BaZrO2 [P4mm]; r2SCAN; crystallographic density Dx 5.41 g/cc; energy above the lowest-energy combination of other phases 47 meV/atom; cohesive energy per atom 6.30 eV/atom; density of states at the Fermi level 0.19 per eV per atom
FeCuSn [F-43m]; r2SCAN; average volume per atom 17.2 Å3/atom